1. Ca4P2O (I4/mmm), (101) surface, ending in half a plane of CaO over Ca, from the bulk band edges: r2SCAN ionization potential 2.78 eV
2. (010) U2Rb2O7 surface (P2_1/c), top layer 2 O, then RbUO, from the bulk band edges: r2SCAN ionization potential 4.42 eV
3. (110) HfSe3 surface (Cmcm), top layer Se, then Se and Hf, from the bulk band edges: HSE06 ionization potential 5.32 eV
4. (100) MoNiSr2O6 surface (I4/m), top layer O, then O, from the bulk band edges: r2SCAN+U ionization potential 6.32 eV
5. Bi6GeTe10 (R-3m), (0001) surface, ending in Te over Bi, Te, Bi, Te, Te, Bi, Te and Ge, from the bulk band edges: HSE06 ionization potential 5.24 eV
6. (001) PtCu2Er2Ba3O10 surface (C2/m), top layer a half-occupied layer of O, then Cu, ErO2, Ba, ErO2, Cu, 2 O and O, from the bulk band edges: HSE06 (remark: 4f levels left out) ionization potential 6.13 eV
7. iridarsenite (IrAs2) (P21/c), (001) surface, ending in As over As and Ir, from the bulk band edges: r2SCAN ionization potential 5.28 eV
8. (20-1) VCr2S4 surface (C2/m), top layer S, then Cr, from the bulk band edges: HSE06 ionization potential 5.93 eV
9. (100) ZnAgPS4 surface (Pna2_1), top layer 2 S, then Zn, from the bulk band edges: r2SCAN ionization potential 6.22 eV
10. cubic K2TeCl6 (Fm-3m), (211) surface, ending in half a plane of Cl over KTeCl (out of K2TeCl2) and 4 Cl, from the bulk band edges: r2SCAN+rVV10 ionization potential 6.28 eV
11. Y3VO5(OH)3 (P21/m), (12-1) surface, ending in H (out of O3H2) over OH, O3H (out of O3H2) and VO, from the bulk band edges: HSE06 ionization potential 5.02 eV
12. (010) MnCs3O3 surface (P-1), top layer Cs, then Cs and 2 O, from the bulk band edges: r2SCAN+U (remark: The ionisation energy lies outside the usual range, so it may be wrong) ionization potential 1.28 eV
13. (110) ordered Hg0.75Zn0.25S surface (P-43m), top layer S, then 2 Hg, from the bulk band edges: r2SCAN+rVV10 ionization potential 6.00 eV
14. (11-20) Sn3Co2Te3 surface (R-3), top layer a half-occupied layer of Te, then Sn3Te2, from the bulk band edges: r2SCAN ionization potential 4.74 eV
15. (001) CsVO5Se surface (P2_1), top layer O, then Se and O, from the bulk band edges: r2SCAN ionization potential 7.44 eV
16. (001) Ag2F5 surface (P-1), top layer F, then F and 2 Ag, from the bulk band edges: HSE06 ionization potential 8.92 eV